DFT results

KI(110) (Fm-3m)/CuInS$_{2}$(101) (I-42d) junction by r²SCAN+rVV10 → ideal work of separation (W$_{sep}$) 0.517 J/m^2, minimum interfacial distance 2.85 Å, interfacial dipole shift -1.57 eV
MgAl$_{2}$O$_{4}$(111) (Fd-3m)/Ba$_{5}$Nb$_{4}$O$_{15}$(0001) (P-3m1) junction by r²SCAN+rVV10 → ideal work of separation (W$_{sep}$) 2.40 J/m^2, minimum interfacial distance 1.89 Å, interfacial dipole shift 0.723 eV
P3221 SiO2(10-10) on R-3c Cr2O3(01-12) by r²SCAN+rVV10 with HSE06 band edges → ΔE$_{v}$ (SiO$_{2}$ relative to Cr$_{2}$O$_{3}$) -1.62 eV, ΔE$_{c}$ (SiO$_{2}$ relative to Cr$_{2}$O$_{3}$) 1.70 eV
Fm-3m PbSe(100) on R-3m Ca2PI(10-14) by r²SCAN+rVV10 → ideal work of separation (W$_{sep}$) 0.990 J/m^2, minimum interfacial distance 2.80 Å, interfacial dipole shift 0.569 eV
junction between ZnTe and CdSe on a (001) ZnTe substrate by HSE06 + spin-orbit coupling → ΔE$_{c}$ (CdSe relative to ZnTe) -1.38 eV, ΔE$_{v}$ (ZnTe relative to CdSe) 0.770 eV, computed energy gap of ZnTe 1.99 eV, computed energy gap of CdSe 1.38 eV [lab value: the interface of ZnTe with CdSe: conduction band offset = 1.35 eV (ZnTe's edge is the higher, film), valence band offset = 0.7 eV (ZnTe's edge is the higher, derived from conduction offset and gaps)]
Tc(0001) (P6$_{3}$/mmc)/Si$_{3}$N$_{4}$(10-10) (P31c) junction by r²SCAN+rVV10 (remark: this method failed a lab check: work of separation) → ideal work of separation (W$_{sep}$) 3.16 J/m^2
Ca$_{3}$Ti$_{2}$O$_{7}$(100) (Cmc2$_{1}$)/SrWO$_{4}$(001) (I4$_{1}$/a) heterostructure by r²SCAN+rVV10 with HSE06 band edges → ΔE$_{v}$ (Ca$_{3}$Ti$_{2}$O$_{7}$ relative to SrWO$_{4}$) 1.44 eV, ΔE$_{c}$ (Ca$_{3}$Ti$_{2}$O$_{7}$ relative to SrWO$_{4}$) -0.479 eV
NbGa$_{3}$(101) (I4/mmm)/AgGaTe$_{2}$(110) (I-42d) junction by r²SCAN+rVV10 → minimum interfacial distance 2.50 Å, interfacial dipole shift 0.0117 eV
KNO$_{3}$(11-20) (R3m)/CdTe(110) (F-43m) junction by r²SCAN+rVV10 → ideal work of separation (W$_{sep}$) 0.234 J/m^2, minimum interfacial distance 2.44 Å, interfacial dipole shift -1.15 eV
In$_{5}$P$_{3}$S$_{3}$ [Pmm2, #25] by HSE06 with spin-orbit coupling where it matters, at 300 K → m*$_{DOS}$,e (HSE06) 0.16 m_0
Zn(OH)$_{2}$ [P2$_{1}$2$_{1}$2$_{1}$, #19] by r²SCAN → optical dielectric constant calculated with r2SCAN 2.60
film of NbN(10-11) (P-6m2) on Sr$_{2}$Sn(001) (Pnma) by r²SCAN+rVV10 with HSE06 band edges (remark: this method failed a lab check: a barrier's change between two metals on one substrate) → n-type barrier height 0.565 eV, p-type barrier height -0.0374 eV